DFT results

Q: What does ωB97M-V/SMD//B3LYP-D4 give for the second saddle point along the reaction path for Si–O bond rupture by HF in water-solvated Si(OH)2F-OSi(OH)3 (cluster model for SiO2) (no further explicit waters, etchant at 1 mol/L, associative path; at this point: Si-O breaks and H transfer)?
A: The Wiberg bond order (WBO) of the silicon–oxygen bond to the leaving group is 0.39, the IAO-derived charge of the silicon center is 2.02 e and the intrinsic atomic orbital (IAO) charge of the departing oxygen is -0.97 e.

Task: estimate the ωB97M-V/SMD//B3LYP-D4 result for the second transition state in the aqueous cleavage of the Si-O bond of Si(NH2)(OH)2-OSiH3 (a cluster model of silicon oxynitride) by H2PO4⁻ (3 further explicit waters, etchant at 1 mol/L, associative path; at this point: Si-O breaks and H transfer).
Answer: Wiberg bond order (WBO) of the silicon–oxygen bond to the leaving group 0.24, IAO-derived charge of the silicon center 1.88 e and intrinsic atomic orbital (IAO) charge of the departing oxygen -0.88 e

Task: estimate the ωB97M-V/SMD//B3LYP-D4 result for the second transition state in the aqueous cleavage of the Si-O bond of SiH2(SiH3)-OH (a cluster model of silicon) by OH⁻ (3 further explicit waters, etchant at 1 mol/L, associative path; at this point: Si-O breaks).
Answer: Wiberg bond order (WBO) of the silicon–oxygen bond to the leaving group 0.16, IAO-derived charge of the silicon center 0.87 e and intrinsic atomic orbital (IAO) charge of the departing oxygen -0.91 e

Task: estimate the ωB97M-V/SMD//B3LYP-D4 result for the first transition state in the aqueous cleavage of the Si-O bond of SiF2-O in the ring SiF2O(SiH2O)3 (a cluster model of SiO2) by H3PO4 (3 further explicit waters, etchant at 1 mol/L, associative path; at this point: Si-O forms).
Answer: Wiberg bond order (WBO) of the silicon–oxygen bond to the leaving group 0.74, IAO-derived charge of the silicon center 2.00 e, intrinsic atomic orbital (IAO) charge of the departing oxygen -1.01 e and Si-O Wiberg bond order (forming bond) 0.23

Q: What does ωB97M-V/SMD//B3LYP-D4 give for the second transition state in the aqueous cleavage of the Si-O bond of Si(OH)3-OC2H5 (a cluster model of deposited SiO2) by water (helped by H3PO4) (3 further explicit waters, etchant at 1 mol/L, associative path; at this point: H transfer)?
A: The Wiberg bond order (WBO) of the silicon–oxygen bond to the leaving group is 0.38, the IAO-derived charge of the silicon center is 1.88 e and the intrinsic atomic orbital (IAO) charge of the departing oxygen is -0.57 e.

Task: estimate the ωB97M-V/SMD//B3LYP-D4 result for the first intermediate in the aqueous cleavage of the Si-O bond of Si(CH2CH2CF3)(OH)2-OSiH3 (a cluster model of a low-k film or a silane's monolayer) by HF (3 further explicit waters, etchant at 1 mol/L, associative path; at this point: adduct).
Answer: Wiberg bond order (WBO) of the silicon–oxygen bond to the leaving group 0.47, IAO-derived charge of the silicon center 1.82 e, intrinsic atomic orbital (IAO) charge of the departing oxygen -0.99 e and WBI(Si–F, new bond) 0.46

Task: estimate the ωB97M-V/SMD//B3LYP-D4 result for the fourth transition state in the aqueous cleavage of the Si-O bond of Si(OSiH3)F2-OSiH3 (a cluster model of SiO2) by F⁻ (2 further explicit waters, etchant at 1 mol/L, associative path; at this point: Si-O breaks).
Answer: Wiberg bond order (WBO) of the silicon–oxygen bond to the leaving group 0.14, IAO-derived charge of the silicon center 1.96 e and intrinsic atomic orbital (IAO) charge of the departing oxygen -0.88 e

Task: estimate the ωB97M-V/SMD//B3LYP-D4 result for TS2 (Si–O bond cleavage, SiO2 model cluster Si(OSiH3)(OH)2-OSiH3, aqueous F⁻ etchant) (no further explicit waters, etchant at 1 mol/L, associative path; at this point: Si-O breaks).
Answer: Wiberg bond order (WBO) of the silicon–oxygen bond to the leaving group 0.15, IAO-derived charge of the silicon center 1.97 e and intrinsic atomic orbital (IAO) charge of the departing oxygen -1.11 e